- (110)-oriented CaAuAgIn surface in No. 216, film 7.3 angstroms in thickness: r2SCAN+rVV10 (remark: doubtful) DOS within ~0.2 eV of E_F 0.332 states/eV per atom
- PbSnSSe in No. 6, sheet, layer number N = 1: DFT (LDA) (remark: doubtful: it includes the strain energy of another functional's geometry) heat of formation -0.43 eV/atom
- Mn₂AuS₄ in No. 227, Bi_Au, substitution level 1/4: DFT (r2SCAN) (remark: doubtful: it includes the strain energy of another functional's geometry) energy of substitution 1.41 eV
- MgY2Zn3Cd in Cm: PET-MAD-S 1.6 (machine-learned potential) volume 20.9 Å^3/atom
- HfGeO₄ in No. 88, Ba_Hf, substitution level 1/4: DFT (LDA) total spin moment m_s of the cell 2 μ_B, maximum local spin moment 0.221 μ_B
- TiSn₃S₄Se₄ in No. 6, neutral Sᵢ, pure-element reservoirs, 24-atom supercell: rVV10 formation enthalpy 0.60 eV
- YScCSe in No. 186, neutral Yᵢ, supercell size: 32 atoms: DFT (r2SCAN) DOS within ~0.4 eV of E_F 0.259 states/eV per atom
- Mo₂RuCu in No. 99: DFT (r2SCAN) volume 14.2 Å^3/atom
- KBrF4 in I4/mcm, neutral K vacancy, 24-atom cell, from the pure elements: hybrid DFT (HSE06) (remark: doubtful: it includes the strain energy of another functional's geometry) formation enthalpy 7.00 eV
- Mg4VO5 in I4/m, (001) surface, 8.5 Å film: hybrid DFT (HSE06) (remark: not the ground state) magnetic moment per atom 0.30 μB per atom
- Sr₂Rh₃AgSb₄ in No. 115, Ru_Rh (4-fold site), doped with 16.7% ruthenium: hybrid DFT (HSE06) (remark: doubtful) total spin moment m_s of the cell 1.396 μ_B
- (112̄0)-oriented In₃AlAs₄ surface in No. 156, film 10.5 angstroms in thickness: DFT (r2SCAN) surface energy per unit area 0.53 J/m²
- Sc₅SiSe₅ in No. 12: OFR2 DOS within ~0.4 eV of E_F 0.250 states/eV per atom
- Cu₃AsSe₄ in No. 121, Bi_Se, substitution level 1/16: HSE12s DOS within ~0.4 eV of E_F 0.190 states/eV per atom
- (110)-oriented Co₂AgAl₃ surface in No. 123, film 8.0 angstroms in thickness: DFT (PBEsol) work function 4.81 eV
- (110)-oriented SrCaPtAu surface in No. 216, film 10.2 angstroms in thickness: DFT (r2SCAN) mean nearest-neighbour (NN) spacing 2.960 Å, vertical distance between the film's topmost and bottommost nuclei 8.655 Å, shortest nearest-neighbor distance 2.894 Å
- Cd₈Se₃Te₅ in No. 8, Zn_Cd (site 5 of 5), substitution level 1/16: hybrid DFT (HSE06) unit cell dimension a 9.018 Å, lattice constant b 18.05 Å, lattice constant c 7.810 Å, average distance from the dopant site to its 4 nearest neighbors 2.636 Å, ΔV_atom/V_atom -1.239 %
- NiPd₇Cu₂Ag₂ in No. 1: DFT (PBEsol) magnetic moment per atom 0.11 μB per atom
- NbW₂CrN₂ in No. 99: OFR2 DOS within ~0.4 eV of E_F 0.365 states/eV per atom
- Sr₂ScBiO₆ in No. 14, Ti_Sc, substitution level 1/4: DFT (r2SCAN) unit cell dimension a 5.783 Å, lattice constant b 5.823 Å, lattice constant c 10.02 Å, average distance from the dopant site to its 6 nearest neighbors 1.989 Å, ΔV_atom/V_atom -0.067 %
- KClF2 in R-3m: DFT (PBEsol) C11 24.01 GPa, C12 12.53 GPa, C13 14.73 GPa, C33 29.07 GPa, C44 -1.00 GPa
- Ti₄CSb₂, (001) film, ≈14-Å-thick layer, indices in the ordered crystal's lattice basis: DFT (r2SCAN) DOS within ~0.2 eV of E_F 0.881 states/eV per atom
- (112̄0)-oriented BaRhBiO₆ surface in No. 149, film 10.8 angstroms in thickness: BEEF-vdW (remark: doubtful: it includes the strain energy of another functional's geometry) surface energy per unit area 0.60 J/m²
- NbPtSi in Pnma, Hf substituting for Nb, 1 in 8: vdW-DF2 DOS within ~0.4 eV of E_F 0.601 states/eV per atom